{"formula": "monoclinic Nb3CS3", "sg": "No. 11", "xc": "r2SCAN", "electrons per atom (filled shells, Nb 4d)": 4.0, "electrons per atom (filled shells, C 2p)": 3.2, "band centre from the Fermi level (filled shells, C 2p) [eV]": -4.79, "electrons per atom (filled shells, S 3p)": 4.5, "band centre from the Fermi level (filled shells, S 3p) [eV]": -4.04}
{"formula": "orthorhombic HfTa2Mo", "sg": "No. 71", "xc": "r2SCAN", "theoretical band gap with spin-orbit coupling [eV]": 0.00}
{"formula": "monoclinic NaCoPO4", "sg": "No. 14", "xc": "r2SCAN+U", "distance to the next valence band of its spin [eV]": 0.00}
{"formula": "TmCoSi", "sg": "Pnma", "xc": "r2SCAN", "nearest neighbours (Co–Si) [Å]": 2.38, "nearest neighbours (Tm–Co) [Å]": 2.80}
{"formula": "K2TeCl5", "sg": "Cmcm", "xc": "r2SCAN+rVV10", "colour CIELAB (L*)": 64, "colour CIELAB (a*)": -7, "colour CIELAB (b*)": 40, "colour CIELAB (C*)": 40}
{"formula": "tetragonal Ca2Ni3RhSn4", "sg": "No. 115", "xc": "r2SCAN", "shear modulus [GPa]": 29.1, "Young's modulus [GPa]": 78.8, "Poisson ratio": 0.36, "density [g/cm³]": 6.93, "hydrostatic bulk modulus [GPa]": 89.8, "universal anisotropy index": 0.38}
{"formula": "monoclinic KCrV2O7", "sg": "No. 13", "xc": "HSE06", "theoretical least direct gap [eV]": 3.29}
{"formula": "orthorhombic LaRu2SbN", "sg": "No. 63", "xc": "r2SCAN", "interband ε2 (3 eV)": 15, "interband ε2 (5 eV)": 8.5}
{"formula": "La2Te4SO14", "sg": "P-1", "xc": "r2SCAN", "formation energy [eV/atom]": -1.91}
{"formula": "Sr4Fe3InO12", "sg": "Im-3m", "xc": "r2SCAN+U", "reflectance (450 nm) [%]": 39, "reflectance (550 nm) [%]": 21, "reflectance (633 nm) [%]": 16, "reflectance (650 nm) [%]": 16}
{"formula": "hexagonal Ca3PdAl3Ge2", "sg": "No. 189", "xc": "r2SCAN", "wavelength (dip in reflectance) [nm]": 670, "reflectance (dip in reflectance) [%]": 43}
{"formula": "monoclinic Na2MnScS4", "sg": "No. 10", "xc": "r2SCAN", "formation energy [eV/atom]": -1.55}
{"formula": "Nb5FeRu10B4", "sg": "P4/m", "xc": "r2SCAN", "mean Bader basin volume (Nb) [Å³]": 12.7, "mean Bader basin volume (Fe) [Å³]": 10.6, "mean Bader basin volume (Ru) [Å³]": 15.7, "mean Bader basin volume (B) [Å³]": 7.2}
{"formula": "cubic La4IrGa12", "sg": "No. 229", "xc": "r2SCAN", "colour CIELAB (L*)": 83, "colour CIELAB (a*)": 0.00, "colour CIELAB (b*)": 0.00, "colour CIELAB (C*)": 1}
{"formula": "orthorhombic LaSn2Sb2", "sg": "No. 63", "xc": "r2SCAN+rVV10", "mean Bader basin volume (La) [Å³]": 23.5, "mean Bader basin volume (Sn) [Å³]": 28.6, "mean Bader basin volume (Sb) [Å³]": 33.6}
{"formula": "monoclinic Rb2U2VSe6", "sg": "No. 12", "xc": "r2SCAN+rVV10", "site moments (U) [μB]": 2.13, "site moments (V) [μB]": 2.36}
{"formula": "monoclinic C6H2N3O7Tl", "sg": "No. 14", "xc": "r2SCAN+rVV10", "nearest neighbours (C–H) [Å]": 1.08, "nearest neighbours (O–N) [Å]": 1.23, "nearest neighbours (C–O) [Å]": 1.24, "nearest neighbours (C–C) [Å]": 1.37, "nearest neighbours (Tl–O) [Å]": 2.62}
{"formula": "monoclinic SrZnF5", "sg": "No. 15", "xc": "r2SCAN", "mean Bader basin volume (Sr) [Å³]": 17.0, "mean Bader basin volume (Zn) [Å³]": 7.4, "mean Bader basin volume (F) [Å³]": 16.6}
{"formula": "tetragonal La2Ni4PtGe3", "sg": "No. 115", "xc": "r2SCAN", "remark": "metallic, and in good metals electrons carry most of the heat", "bulk over shear modulus": 3.63, "longitudinal sound speed [km/s]": 4.41, "transverse sound speed [km/s]": 1.98, "mean sound speed [km/s]": 2.23, "Debye temperature [K]": 258, "minimum lattice thermal conductivity [W/(m K)]": 0.70}
{"formula": "orthorhombic V5WMo2", "sg": "No. 55", "xc": "r2SCAN", "permittivity at 633 nm (ε1)": -4.3, "permittivity at 633 nm (ε2)": 32}
{"formula": "BaSr3Ca4", "sg": "Immm", "xc": "r2SCAN", "mean Bader basin volume (Ba) [Å³]": 54.4, "mean Bader basin volume (Sr) [Å³]": 42.7, "mean Bader basin volume (Ca) [Å³]": 55.9}
{"formula": "cubic K4CdPu3O12", "sg": "No. 229", "xc": "r2SCAN+U", "volume [Å³/atom]": 15.2}
{"formula": "monoclinic La6Si2AsI3", "sg": "No. 12", "xc": "r2SCAN+rVV10", "interband ε2 (0.5 eV)": 16, "interband ε2 (0.75 eV)": 5.7, "interband ε2 (1 eV)": 7.3, "interband ε2 (1.25 eV)": 9.9, "interband ε2 (1.5 eV)": 5.2, "interband ε2 (2 eV)": 4.8}
{"formula": "tetragonal Cs2Cu2TiS4", "sg": "No. 132", "xc": "r2SCAN+rVV10", "volume [Å³/atom]": 24.1}